DFT results

We ran r2SCAN+rVV10 on perovskite SrZrO3:Al,Ta (1 Al_Zr + 1 Ta_Zr per 8 f.u.) (lowest arrangement found, stress-free, space group P-1) (remark: not checked against measurements) and found that its normalized projection of the VBM onto O atoms is 0.96, its Zr character of the CBM is 0.45, its Ta character of the CBM is 0.42, its O character of the CBM is 0.08 and its Sr character of the CBM is 0.05. When a rearranged form of hydroxylated tetragonal SrTiO3(001), SrO-ended, with OH that bridge two Sr and lattice OH, after adsorbing 0.8 HCl per nm² (1.21 nm² cell) is calculated with r2SCAN+rVV10 (remark: a rebuilt layer, which a real surface needn't reach), the mean QTAIM (Bader) atomic charge of added Cl bonded to 2 Sr is -0.82 e and the average Cl–Sr bond length of added Cl bonded to 2 Sr is 3.015 Å. We ran rev-vdW-DF2 on the band of the bend of CH bonded to two C, Pt and Ru (the 6th highest in wavenumber of 8 such; one mode per cell) at the reacting site after the step Pt(MeCp)Me3 → C9H15Pt* + H* (Pt(MeCp)Me3 dissociates at a C-H bond of the ring's methyl) on bare Ru(0001) (1.0 nm² cell) (remark: not checked against measurements; the product may have lower forms) and found that its IR intensity per cell with the field normal to the surface is 0.0 km/mol. When an F atom (bonded to C, and to Ta of the surface) of intact adsorbed CHF3 on bare cubic TaN(100), distorted (coverage 0.65 per nm²) is calculated with PBEsol ΔSCF on r2SCAN+rVV10 geometries (remark: not checked against measurements; the thin slab distorts; the surface is metastable, as it has a lower form; the slab is probably too thin, so it may be 0.4 eV off), the F 1s binding energy shift relative to F bonded to C in gas-phase CHF3 (work function of the adsorbate-free surface added) is -2.11 eV. When an O atom (bonded to 2 Ga and 1 Zn at 1.82 to 2.03 Å) (the higher in coupling of 2 such) in amorphous Ga-Zn oxide (Ga:Zn = 2:1) (defect-free, quenched sample 3) is calculated with LAK on r2SCAN geometries (remark: such values missed their lab check; a learned potential made the glass), the ¹⁷O quadrupolar coupling constant C_Q is 5.41 MHz. We ran HSE06 ΔSCF on r2SCAN+rVV10 geometries on a Cl atom (bonded to Si, and to Zr of the surface; Cl-Si 2.20 Å, Cl-surface Zr 2.71 Å) of intact adsorbed SiHCl3 on bare monoclinic ZrO2(-111) (coverage 0.75 per nm²) (remark: its lab check passed, but had no case like this; at best metastable, as a reacted form is lower) and found that its EB(Cl 2p3/2) (adsorbate-free surface E_vac = 0, calibrated to one experimental line) is 204.54 eV. We ran DD-PBE0 on interstitial H in amorphous In-Sn-O with an In/Sn atomic ratio of 9/1 (153-atom sample no. 2) (remark: a learned potential made the glass; not checked against measurements) and found that its charge transition level ε(+1/-1) below the CBM using the lowest-energy site of each charge state (-1 state restricted to the hydride) is -1.12 eV and its CTL (+1/-1) depth from the CBM, most stable site at each charge is -0.86 eV. When Pca2_1 HfO2:(Gd,Si) with 12.5% Gd and 6.25% Si on the cation sublattice and 3.12% charge-compensating V_O on the O sublattice (stress-free, one quasi-random Hf26Gd4Si2O62 cell, uniform polarization reversal with oxygen crossing the cation planes, through Pbcm) is calculated with r2SCAN+rVV10 (remark: the polar phase is strongly distorted), the mean distance moved by the anions relative to the cations is 0.829 Å and the path-averaged effective charge of an anion is -2.01 e. We ran DD-RSH-CAM on the Cr_Bi defect in rhombohedral bismuth(III) selenide (space group R-3m, No. 166) (remark: this method missed its lab check on levels) and found that its no-phonon line energy for hole trapping by the defect in charge state -1 is 0.49 eV, its relaxation energy E_rel (hole capture, initial charge -1) is 0.51 eV, its mean phonon energy Eph for capture of a hole by the -1 charge state is 15 meV, its lower bound on the HR factor for hole capture at charge -1 is 35.3 and its crossing-point barrier for nonradiative multiphonon hole capture by the center in charge state -1 is 0.00 eV. When the reaction N(g) → N(surface) on initially bare Ag(111), after adsorbing 3.5 N per nm² (0.86 nm² cell) is calculated with rev-vdW-DF2//r2SCAN+rVV10 (remark: r2SCAN+rVV10 missed its lab check; a rebuilt layer, which a real surface needn't reach), the mean ΔE_rxn from zero up to this coverage is -2.43 eV. We ran r2SCAN-D4//ωB97X-D3(BJ) on the gas-phase dissociation YH(NMe2)2 → YH(NMe2) + NMe2 (remark: not checked against measurements) and found that its bond dissociation energy D_0 is 3.48 eV. We ran LAK on r2SCAN geometries on the 36 Zn atoms in a-InGaZnO (In:Ga:Zn = 2:1:3) (defect-free, quenched sample 7) (remark: such values missed their lab check; a learned potential made the glass) and found that its average magnitude of the ⁶⁷Zn quadrupole coupling constant C_Q over all Zn atoms is 22.4 MHz, its magnitude of the ⁶⁷Zn quadrupole coupling constant C_Q averaged over the 30 atoms with 4 O nearest neighbors is 22.4 MHz and its magnitude of the ⁶⁷Zn quadrupole coupling constant C_Q averaged over the 5 atoms with 5 O nearest neighbors is 16.1 MHz. We ran RPBE//r2SCAN+rVV10 on the removal of one surface atom as H2O(g) on initially clean amorphous InGaZnO4 after adsorption of 6.0 HBr/nm² (1.16 nm² cell) (remark: not checked against measurements; a rebuilt layer, which a real surface needn't reach; an upper bound; one patch of a glass that a learned potential made) and found that its removal energy of the most easily removed site found, with surface species providing any ligands is 0.27 eV. When an O-decorated N vacancy near the interface of Al0.25Ga0.75N grown pseudomorphically on GaN(0001) (1.0 Å into the Al0.25Ga0.75N from interface 1, the Ga face, (0001), of GaN against Al0.25Ga0.75N) is calculated with DFT-HSE06 (remark: one site in one model; not checked against measurements), the passivation reaction energy Er (products minus reactants) using O2 molecules as the reference, with the Fermi level halfway between the GaN band edges is -5.14 eV and the passivation reaction energy (negative if exothermic) from H2O, releasing H2 (Fermi level at mid-gap of GaN) is -2.52 eV. When a C atom (bonded to 3 H and N; C-N 1.45 Å) of intact adsorbed Mo(NMe2)4 on bare Mo(110) (coverage 0.89 per nm²) is calculated with r2SCAN ΔSCF on r2SCAN+rVV10 geometries (remark: not checked against measurements; partly dissociated, with a bond stretched by over 18%), the initial-state part of the C 1s shift (relative to C bonded to 3 H and N in gaseous Mo(NMe2)4, after adding the adsorbate-free surface's work function) is 2.38 eV. We ran DFT-r2SCAN on an O atom (bonded to 2 In and 2 Zn; 3.57 Å from the defect) at an O vacancy with one H 2.4 Å away (charge -1; as H on metal; the missing O was bonded to 2 In and 2 Zn; the metals nearest to the vacant site are In at 1.8 Å, Zn at 2.2 Å, In at 2.4 Å, Zn at 2.4 Å and Zn at 3.5 Å) in amorphous oxide of In and Zn in the atomic ratio 1:2 (remark: such values missed their lab check; a learned potential made the glass; it may ionize in a larger cell; metals trap two of the electrons, and in HSE06 such forms are almost never as stable as charge +1) and found that its ¹⁷O quadrupolar coupling constant C_Q is -1.28 MHz and its η (EFG) is 0.24. When Cu on Mg's site in MgZnSe2 (space group P-4m2) (an ordered alloy) is calculated with DFT-HSE06 (remark: less sure for a partly filled d or f shell; the host's gap may be too narrow; this method missed its lab check), the acceptor ionization energy (0/-) is 1.10 eV and the (0/-) defect level below the bottom of the conduction band is 1.84 eV. We ran DFT-r2SCAN on Sb diffusing by the vacancy mechanism in Ti2AlC (space group P63/mmc, No. 194) (on Al's site, paired with a vacancy of Al) (remark: not checked against measurements) and found that its solute–vacancy binding enthalpy at 0 K (positive when the pair is bound) is 0.28 eV. When Al0.75Sc0.25N in the flat-layer P6_3/mmc-type hexagonal structure (planarity imposed), with Mg on 4.17% and Zr on 4.17% of cation sites (stress-free, one quasi-random Al32Sc12Zr2Mg2N48 cell) is calculated with DFT-r2SCAN (remark: not checked against measurements), the lattice parameter a is 3.430 Å and the lattice parameter c is 4.297 Å. When an O atom (neighbours Ga at 1.85 Å (which has 4 O), In at 2.09 Å (5 O), In at 2.21 Å (5 O); 2.16 Å from the defect) at an O vacancy (charge +1; the missing O was bonded to 1 In and 2 Ga; nearest metals Ga at 1.8 Å, In at 2.0 Å, Ga at 2.2 Å, Zn at 3.0 Å and In at 3.2 Å) in amorphous In-Ga-Zn oxide (In:Ga:Zn = 2:3:1) is calculated with DFT-r2SCAN (remark: not checked against measurements; a learned potential made the glass; this form is never the stable one in HSE06), the isotropic component of the ¹⁷O hyperfine tensor is -54.1 MHz, the smallest-magnitude principal value of the ¹⁷O hyperfine tensor is -42.1 MHz, the ¹⁷O hyperfine principal value (intermediate in magnitude) is -42.3 MHz and the ¹⁷O HFC tensor principal value of greatest magnitude is -77.9 MHz. We ran DFT-r2SCAN on heavily fluorine-doped GaN (P63mc, 6.25% of the nitrogen replaced, 2.7×10²¹ dopant atoms/cm³) (periodic array of neutral dopants, at the undoped r2SCAN lattice, site symmetry m, no spin-orbit coupling) (remark: not checked against measurements; another form is close in energy, and other methods may prefer it) and found that its shift of the lowest VBM sublevel (doped − undoped) is -0.163 eV, its share of the valence-band-edge spectral weight in the lowest split level is 36 %, its valence band edge shift due to doping (second split component from the bottom) is -0.108 eV and its spectral weight in the next-to-lowest level arising from valence band edge splitting is 43 %. When H-saturated Si(111) (one H bonded to each top Si atom) after 5.2 HF per nm² have been adsorbed (1.15 nm² cell) is calculated with RPBE//r2SCAN+rVV10 (remark: a rebuilt layer, which a real surface needn't reach; r2SCAN+rVV10 missed its lab check on level shifts), the change in the vacuum level from the unmodified surface, with potentials aligned deep in the slab is 0.89 eV. When the aqueous conversion of [CeF2(OH)(H2O)5]⁺ (dodecahedral, singlet) to [CeF2(OH)(H2O)3]⁺ (octahedral, singlet) (balanced by liquid water) is calculated with r2SCAN-D4/SMD//B3LYP-D4 with no outer waters (remark: not checked against measurements), the standard free energy change ΔG° at 25 °C is 1.5 kJ/mol. We ran DFT-PBEsol on Ca and Ti co-doped wurtzite GaN (8.33% and 8.33% of cation sites, respectively) ((0001) film at -2% biaxial strain, one quasi-random Ga40Ca4Ti4N48 cell, uniform polarization reversal through the layered hexagonal structure) (remark: not checked against measurements) and found that its ferroelectric switching barrier is 534.0 meV per formula unit, its energy of the switched state relative to the initial state, with the dopant sites unchanged is 6.4 meV per formula unit and its switched charge density along c divided by two (Ps) is 135.8 μC cm⁻².